| Crystal | System | Method | Remark | C 1s XPS peak position on a binding-energy scale zeroed at the adsorbate-free surface's vacuum level and calibrated with one measured line [eV] |
|---|---|---|---|---|
| (101) face of alpha-cristobalite SiO₂ carrying 4.9 hydroxyls per square nanometre as single silanols | C atom (in C16H41HfN4; bonded to 3 H and C; 3.0 Å above the adsorbate-free surface's top heavy atom; one of 7 alike) of reacted Hf(NEt2)4 (turned into C16H41HfN4 (with H from the slab, on O)), surface concentration Γ = 0.61 nm⁻² | HSE06 ΔSCF on r2SCAN+rVV10 geometries | its lab check passed, but had no case like this; other products may be lower | 289.79 |